- K2BaO2 (P-3m1): TASK calculated TASK band gap indirectness (E_dir − Eg) 0.00 eV
- Ga4TeSe3 (Cm): TASK calculated TASK band gap indirectness (E_dir − Eg) 0.00 eV
- SrMg3GeN4 (Cm): TASK calculated TASK band gap indirectness (E_dir − Eg) 0.03 eV
- orthorhombic InTe₃Y (No. 40): TASK calculated TASK band gap indirectness (E_dir − Eg) 0.07 eV
- monoclinic B₄Ga₈O₁₈ (No. 8): TASK calculated TASK band gap indirectness (E_dir − Eg) 0.02 eV
- monoclinic FO₄Sb₃ (No. 13): TASK calculated TASK band gap indirectness (E_dir − Eg) 0.23 eV
- Zn2SnS4 (I-42m): TASK calculated TASK band gap indirectness (E_dir − Eg) 0.00 eV
- MgAl2Te4 (I-4): TASK calculated TASK band gap indirectness (E_dir − Eg) 0.01 eV
- cubic Cd₃MgS₄ (No. 215): TASK calculated TASK band gap indirectness (E_dir − Eg) 0.00 eV
- orthorhombic In₂P₄Sr₃ (No. 58): TASK calculated TASK band gap indirectness (E_dir − Eg) 0.00 eV
- hexagonal CdCsI₃ (No. 194): TASK calculated TASK band gap indirectness (E_dir − Eg) 0.01 eV
- monoclinic AgGa₂NaO₄ (No. 4): TASK calculated TASK band gap indirectness (E_dir − Eg) 0.13 eV